DFT results

The reaction WF6 → WF5* + F* at a full inhibitor layer of acetic acid (bound by AcOH → C2H3O2* + ½ H2; 7.4 per nm²), less one molecule per cell, on clean (110) surface of tungsten (simulation cell cross-section 1.48 nm²) was studied in rev-vdW-DF2//r2SCAN+rVV10 (remark: not checked against measurements; from a constrained structure, not a true saddle; the inhibitors move aside, over an unknown barrier), where its apparent barrier (transition state vs. separated reactants) equals 1.47 eV and its E_TS(inhibited) − E_TS(uninhibited), each at its best site equals 3.05 eV.
The reaction O-H* + Ru(acac)3 → O-Ru(acac)2* + Hacac (Ru(acac)3 = tris(acetylacetonato)ruthenium) at a full inhibitor layer of (dimethylamino)trimethylsilane (bound by SiMe3(NMe2) + H* → SiC3H9* + C2H7N; 2.8 per nm²), less one molecule per cell, on amorphous SiO2 with 4.1 OH per nm² (1.45 nm² cell, gas at 10 Pa) was studied in transition-state theory on rev-vdW-DF2//r2SCAN+rVV10 (remark: not checked against measurements; crowded by its periodic images; from a constrained structure, not a true saddle; one patch of a glass that a learned potential made; the slab has a lower form; the top may be a constrained point on the way into the layer; with estimated vibrations), where its log10(r_net / s⁻¹) per site at 150 °C, competing reactions neglected equals -19.3, its log10(r_net / s⁻¹) per site at 250 °C, competing reactions neglected equals -16.5 and its log10(r_net / s⁻¹) per site at 350 °C, competing reactions neglected equals -14.5.